DFT results

[HSE06+SOC] Sc2TiO5 in Cmc21, holes: Seebeck coefficient at 600 K (doping 1e+18 per cm³) = 727 μV/K, Seebeck coefficient at 600 K (doping 1e+19 per cm³) = 529 μV/K, Seebeck coefficient at 600 K (doping 1e+20 per cm³) = 334 μV/K, Seebeck coefficient at 600 K (doping 1e+21 per cm³) = 163 μV/K
[r2SCAN+SOC] GaRh2Ta2Sb in #122, holes (remark: The undoped crystal's own electrons and holes change the coefficient by 10 μV/K or more up to 10¹⁹ per cm³ at 900 K, and the second set's often at heavier doping and lower temperature too. Those values, of which some even have their sign reversed, hang on the gap, and on giving electrons and holes the same relaxation time. HSE06 gives these bands a gap of 1.27 eV): Seebeck coefficient at 600 K (doping 1e+18 per cm³) = 672 μV/K, Seebeck coefficient at 600 K (doping 1e+19 per cm³) = 477 μV/K, Seebeck coefficient at 600 K (doping 1e+20 per cm³) = 292 μV/K, Seebeck coefficient at 600 K (doping 1e+21 per cm³) = 164 μV/K
[HSE06+SOC] Y4Te3Se2S2 in C2/m, holes: Seebeck coefficient at 600 K (doping 1e+18 per cm³) = 723 μV/K, Seebeck coefficient at 600 K (doping 1e+19 per cm³) = 524 μV/K, Seebeck coefficient at 600 K (doping 1e+20 per cm³) = 327 μV/K, Seebeck coefficient at 600 K (doping 1e+21 per cm³) = 131 μV/K
[HSE06+SOC] rock-salt calcium selenide, electrons: Seebeck coefficient at 600 K (doping 1e+18 per cm³) = -577 μV/K, Seebeck coefficient at 600 K (doping 1e+19 per cm³) = -380 μV/K, Seebeck coefficient at 600 K (doping 1e+20 per cm³) = -191 μV/K, Seebeck coefficient at 600 K (doping 1e+21 per cm³) = -58 μV/K
[HSE06+SOC] SrSi6N8 in #44, holes: Seebeck coefficient at 600 K (doping 1e+18 per cm³) = 759 μV/K, Seebeck coefficient at 600 K (doping 1e+19 per cm³) = 561 μV/K, Seebeck coefficient at 600 K (doping 1e+20 per cm³) = 364 μV/K, Seebeck coefficient at 600 K (doping 1e+21 per cm³) = 170 μV/K
[r2SCAN+SOC] AlYbLiF6 in #163, holes (remark: The undoped crystal's own electrons and holes change the coefficient by 10 μV/K or more up to 10²¹ per cm³ at 300 K, up to 10²¹ at 600 K and up to 10²¹ at 900 K, and the second set's often at heavier doping and lower temperature too. Those values, of which some even have their sign reversed, hang on the overlap, and on giving electrons and holes the same relaxation time. r2SCAN can close a real gap. HSE06 gives these bands a gap of 2.28 eV; The holes are so heavy that they may hop rather than move in bands, which the calculation assumes): Seebeck coefficient at 600 K (doping 1e+18 per cm³) = -51 μV/K, Seebeck coefficient at 600 K (doping 1e+19 per cm³) = -51 μV/K, Seebeck coefficient at 600 K (doping 1e+20 per cm³) = -52 μV/K, Seebeck coefficient at 600 K (doping 1e+21 per cm³) = -58 μV/K
[HSE06+SOC] lithium azide in #12, holes: Seebeck coefficient at 600 K (doping 1e+18 per cm³) = 742 μV/K, Seebeck coefficient at 600 K (doping 1e+19 per cm³) = 544 μV/K, Seebeck coefficient at 600 K (doping 1e+20 per cm³) = 348 μV/K, Seebeck coefficient at 600 K (doping 1e+21 per cm³) = 175 μV/K
[HSE06+SOC] celestine (strontium sulfate), holes: Seebeck coefficient at 600 K (doping 1e+18 per cm³) = 804 μV/K, Seebeck coefficient at 600 K (doping 1e+19 per cm³) = 606 μV/K, Seebeck coefficient at 600 K (doping 1e+20 per cm³) = 408 μV/K, Seebeck coefficient at 600 K (doping 1e+21 per cm³) = 215 μV/K
[r2SCAN+SOC] Sc2KF7 in #65, holes (remark: The holes are so heavy that they may hop rather than move in bands, which the calculation assumes): Seebeck coefficient at 600 K (doping 1e+18 per cm³) = 900 μV/K, Seebeck coefficient at 600 K (doping 1e+19 per cm³) = 702 μV/K, Seebeck coefficient at 600 K (doping 1e+20 per cm³) = 503 μV/K, Seebeck coefficient at 600 K (doping 1e+21 per cm³) = 305 μV/K
[r2SCAN+SOC] AlScSr2S5 in #36, holes: Seebeck coefficient at 600 K (doping 1e+18 per cm³) = 686 μV/K, Seebeck coefficient at 600 K (doping 1e+19 per cm³) = 489 μV/K, Seebeck coefficient at 600 K (doping 1e+20 per cm³) = 297 μV/K, Seebeck coefficient at 600 K (doping 1e+21 per cm³) = 137 μV/K
[HSE06+SOC] Mg5CdS6 in C2/m, electrons: Seebeck coefficient at 600 K (doping 1e+18 per cm³) = -543 μV/K, Seebeck coefficient at 600 K (doping 1e+19 per cm³) = -347 μV/K, Seebeck coefficient at 600 K (doping 1e+20 per cm³) = -163 μV/K, Seebeck coefficient at 600 K (doping 1e+21 per cm³) = -43 μV/K
[r2SCAN+SOC] Ga2Ca2GeO7 in #4, electrons: Seebeck coefficient at 600 K (doping 1e+18 per cm³) = -468 μV/K, Seebeck coefficient at 600 K (doping 1e+19 per cm³) = -273 μV/K, Seebeck coefficient at 600 K (doping 1e+20 per cm³) = -107 μV/K
[r2SCAN+SOC] ZnNaP in #129, holes (remark: The undoped crystal's own electrons and holes change the coefficient by 10 μV/K or more up to 10¹⁸ per cm³ at 900 K, and the second set's often at heavier doping and lower temperature too. Those values hang on the gap, and on giving electrons and holes the same relaxation time. r2SCAN usually makes a gap too narrow. HSE06 gives these bands a gap of 1.75 eV): Seebeck coefficient at 600 K (doping 1e+18 per cm³) = 679 μV/K, Seebeck coefficient at 600 K (doping 1e+19 per cm³) = 481 μV/K, Seebeck coefficient at 600 K (doping 1e+20 per cm³) = 287 μV/K, Seebeck coefficient at 600 K (doping 1e+21 per cm³) = 112 μV/K
[r2SCAN+SOC] HgAgSBr in #51, holes: Seebeck coefficient at 600 K (doping 1e+18 per cm³) = 766 μV/K, Seebeck coefficient at 600 K (doping 1e+19 per cm³) = 568 μV/K, Seebeck coefficient at 600 K (doping 1e+20 per cm³) = 370 μV/K, Seebeck coefficient at 600 K (doping 1e+21 per cm³) = 174 μV/K
[r2SCAN+SOC] CaB4O6F2 in #2, electrons: Seebeck coefficient at 600 K (doping 1e+18 per cm³) = -531 μV/K, Seebeck coefficient at 600 K (doping 1e+19 per cm³) = -335 μV/K, Seebeck coefficient at 600 K (doping 1e+20 per cm³) = -153 μV/K, Seebeck coefficient at 600 K (doping 1e+21 per cm³) = -42 μV/K
[r2SCAN+SOC] Sn2ZnCdAs4 in #82, holes (remark: The undoped crystal's own electrons and holes change the coefficient by 10 μV/K or more up to 10¹⁸ per cm³ at 300 K, up to 10¹⁹ at 600 K and up to 10²⁰ at 900 K, and the second set's often at heavier doping and lower temperature too. Those values, of which some even have their sign reversed, hang on the gap, and on giving electrons and holes the same relaxation time. r2SCAN usually makes a gap too narrow. HSE06 gives these bands a gap of 0.45 eV): Seebeck coefficient at 600 K (doping 1e+18 per cm³) = -44 μV/K, Seebeck coefficient at 600 K (doping 1e+19 per cm³) = 243 μV/K, Seebeck coefficient at 600 K (doping 1e+20 per cm³) = 188 μV/K, Seebeck coefficient at 600 K (doping 1e+21 per cm³) = 77 μV/K
[r2SCAN+SOC] Nb2Sr3O8 in #166, electrons: Seebeck coefficient at 600 K (doping 1e+18 per cm³) = -483 μV/K, Seebeck coefficient at 600 K (doping 1e+19 per cm³) = -288 μV/K, Seebeck coefficient at 600 K (doping 1e+20 per cm³) = -118 μV/K, Seebeck coefficient at 600 K (doping 1e+21 per cm³) = -70 μV/K
[HSE06+SOC] ReNCl4 in I4, holes: Seebeck coefficient at 600 K (doping 1e+18 per cm³) = 821 μV/K, Seebeck coefficient at 600 K (doping 1e+19 per cm³) = 622 μV/K, Seebeck coefficient at 600 K (doping 1e+20 per cm³) = 425 μV/K, Seebeck coefficient at 600 K (doping 1e+21 per cm³) = 234 μV/K
[r2SCAN+SOC] AlGaAg2Se4 in #82, holes: Seebeck coefficient at 600 K (doping 1e+18 per cm³) = 666 μV/K, Seebeck coefficient at 600 K (doping 1e+19 per cm³) = 470 μV/K, Seebeck coefficient at 600 K (doping 1e+20 per cm³) = 286 μV/K, Seebeck coefficient at 600 K (doping 1e+21 per cm³) = 140 μV/K
[HSE06+SOC] Mg2Ag2TeO6 in #12, electrons: Seebeck coefficient at 600 K (doping 1e+18 per cm³) = -499 μV/K, Seebeck coefficient at 600 K (doping 1e+19 per cm³) = -303 μV/K, Seebeck coefficient at 600 K (doping 1e+20 per cm³) = -128 μV/K
[r2SCAN+SOC] BaCsPS4 in #62, electrons: Seebeck coefficient at 600 K (doping 1e+18 per cm³) = -537 μV/K, Seebeck coefficient at 600 K (doping 1e+19 per cm³) = -340 μV/K, Seebeck coefficient at 600 K (doping 1e+20 per cm³) = -158 μV/K, Seebeck coefficient at 600 K (doping 1e+21 per cm³) = -49 μV/K
[HSE06+SOC] Cr2PbK2O8 in #166, electrons: Seebeck coefficient at 600 K (doping 1e+18 per cm³) = -670 μV/K, Seebeck coefficient at 600 K (doping 1e+19 per cm³) = -471 μV/K, Seebeck coefficient at 600 K (doping 1e+20 per cm³) = -273 μV/K, Seebeck coefficient at 600 K (doping 1e+21 per cm³) = -90 μV/K
[r2SCAN+SOC] Ta3LaSr3O12 in #160, electrons: Seebeck coefficient at 600 K (doping 1e+18 per cm³) = -697 μV/K, Seebeck coefficient at 600 K (doping 1e+19 per cm³) = -499 μV/K, Seebeck coefficient at 600 K (doping 1e+20 per cm³) = -306 μV/K, Seebeck coefficient at 600 K (doping 1e+21 per cm³) = -134 μV/K
[r2SCAN+SOC] Ag2BeSnTe4 in I-42m, holes (remark: The undoped crystal's own electrons and holes change the coefficient by 10 μV/K or more up to 10²⁰ per cm³ at 300 K, up to 10²⁰ at 600 K and up to 10²¹ at 900 K, and the second set's often at heavier doping and lower temperature too. Those values, of which some even have their sign reversed, hang on the overlap, and on giving electrons and holes the same relaxation time. r2SCAN can close a real gap): Seebeck coefficient at 600 K (doping 1e+18 per cm³) = -9 μV/K, Seebeck coefficient at 600 K (doping 1e+19 per cm³) = -5 μV/K, Seebeck coefficient at 600 K (doping 1e+20 per cm³) = 35 μV/K, Seebeck coefficient at 600 K (doping 1e+21 per cm³) = 82 μV/K